Simulation summary

Formula, Symmetry, System, Theory, Remark, Result
AlGa₃InSb₅, No. 8, -, r2SCAN meta-GGA, -, heat of formation -0.23 eV/atom
CoGaGe, No. 129, -, r2SCAN meta-GGA, -, lattice constant a 3.961 Å; c-axis lattice parameter 5.432 Å; crystallographic density Dx 7.845 g/cm3; mean nearest-neighbor separation 2.457 Å; minimum atomic pair distance r_min 2.441 Å
HfAsP, P4/nmm, "(100) surface, 14.3 Å film", SevenNet-l3i5 (machine-learned potential), -, specific surface energy 1.46 J m⁻²
Pd₂Ta₃, No. 139, "neutral missing Pd atom (v_Pd), 25-atom simulation cell", r2SCAN meta-GGA, -, average outward movement of the atoms coordinating the defect site -0.036 Å; maximum atomic displacement in the host lattice 0.105 Å
NbRb₂Se₈TaTl₄, No. 111, -, RS-DDH, -, median of the optical transition energies 5.396 eV
AgBiSr, No. 166, -, optPBE-vdW, -, average DOS within approximately ±0.2 eV of the Fermi level 0.197 states/eV per atom
As₂Se₅ (arsenic pentaselenide), No. 43, "P substituting for Se (P_Se) (next to 1 As and 1 Se), sublattice concentration 1/20", HSE06 hybrid DFT, doubtful: it includes the strain energy of another functional's geometry, substitution energy E_sub 1.33 eV
AlAs₂Ga₅P₄, No. 6, "Sb substituting for P (Sb_P) (site 1 of 4), sublattice concentration 1/8", DFT-LDA, doubtful: it includes the strain energy of another functional's geometry, substitution energy E_sub 0.95 eV
Al₃Ni₄Zn, No. 123, "Pb substituting for Al (Pb_Al) (site 1 of 2), sublattice concentration 1/12", HSEsol, -, average DOS within approximately ±0.4 eV of the Fermi level 0.296 states/eV per atom
HfO₆PbSr₂, No. 14, -, TASK, -, me* 0.49 m₀
xenotime holmium phosphate, -, -, HISS, -, calculated band gap 7.65 eV
Ge₂Ni₃, No. 166, "(101̄1) surface, film thickness 8.3 Å", r2SCAN+rVV10, -, average DOS within approximately ±0.2 eV of the Fermi level 0.614 states/eV per atom
Al₃Ta₂Zn₃, No. 47, "In substituting for Zn (In_Zn) (next to 4 Al, 4 Ta and 4 Zn), sublattice concentration 1/12", r2SCAN meta-GGA, -, average DOS within approximately ±0.4 eV of the Fermi level 0.325 states/eV per atom
GeRu₂SiY, -, "(100) film, ~8 Å thick", SOGGA, -, work function 4.41 eV
scheelite lutetium niobate, -, -, HSE06 hybrid DFT, -, heat of formation -3.26 eV/atom
Pb₂SeTe, No. 59, "(100) surface, film thickness 13.3 Å", r2SCAN meta-GGA, doubtful, specific surface energy 0.26 J m⁻²